First-principles data

| crystal | space group | system | functional | remark | result |
|---|---|---|---|---|---|
| NaBaSrO<sub>6</sub>Cl | F-43m, cubic | - | GW (G0W0 from PBE) | - | calculated band gap 3.29 eV |
| Ta<sub>2</sub>Se<sub>5</sub> | Pmmn, orthorhombic | - | PBE | - | calculated band gap 0.49 eV |
| WCu<sub>5</sub> | P6<sub>3</sub>22, hexagonal | (10-10) face, d<sub>slab</sub> = 3.9 Å | revPBE | - | work function 3.81 eV |
| ordered Hf<sub>0.5</sub>Ti<sub>0.5</sub>Si | - | (010) film, film thickness ~10 Å, plane indexed on the ordered lattice, Ta replacing the outermost Hf atoms | LDA | - | calculated band gap 0.00 eV |
| Co<sub>3</sub>Ni<sub>4</sub>Cu<sub>3</sub> | P3m1, trigonal | - | PBEsol | - | density of states within about 0.4 eV of the Fermi level 0.958 states/eV per atom; spin polarisation near the Fermi level -49.24 %; largest spin moment on one atom 1.758 μB |
| ordered HgSe<sub>0.5</sub>Te<sub>0.5</sub> | P3m1, trigonal | - | PBE | - | lattice constant a 4.572 Å; lattice constant c 7.488 Å; density 7.447 g/cm³; mean distance to the nearest neighbour 2.760 Å; shortest distance between two atoms 2.716 Å |
| NiPt | - | (110) film, ~8 Å slab cut parallel to {100} of the cubic parent structure, with Au occupying the outermost Pt sites | PBE | - | work function 5.14 eV |
| In3AlP4 | P-42m | Pb substituting for Al, under -2.4% of biaxial strain in the (001) plane, 1 in 4 | PBEsol | - | substitution energy 2.40 eV |
| ZrTiGe<sub>2</sub>Si<sub>2</sub> | C2, monoclinic | (100) face, d<sub>slab</sub> = 8.7 Å | PBEsol | - | surface energy 1.66 J/m2 |
| Hf2Zr2TiWN6 | C2 | - | PBE | - | volume 11.3 Å³/atom |
| HfZr<sub>3</sub>Ti<sub>2</sub>N<sub>6</sub> | Cm, monoclinic | - | PBEsol | - | density of states within about 0.4 eV of the Fermi level 0.384 states/eV per atom |
| δ-Pd2Al3 | P-3m1 | (0001) surface, 5.2 Å film | PBE | - | density of states within about 0.2 eV of the Fermi level 0.366 states/eV per atom |
| In<sub>3</sub>P<sub>2</sub>As | P3m1, trigonal | (11-20) face, d<sub>slab</sub> = 8.5 Å | B3LYP | - | calculated band gap 2.07 eV |
| beta-Sb<sub>2</sub>Te<sub>3</sub> | C2/m, monoclinic | - | r²SCAN+D3(BJ) | - | density of states within about 0.4 eV of the Fermi level 0.547 states/eV per atom |
| ScVSi2 | Pmn21 | (100) surface, 7.2 Å film | LDA | doubtful: it includes the strain energy of another functional's geometry | surface energy 2.06 J/m2 |
| Al<sub>2</sub>GaP<sub>2</sub>As | P3m1, trigonal | V<sub>Ga</sub><sup>×</sup>, 24-atom host supercell, chemical potentials taken from the elemental phases | PBE+D3(BJ) | doubtful: it includes the strain energy of another functional's geometry | formation energy 3.60 eV |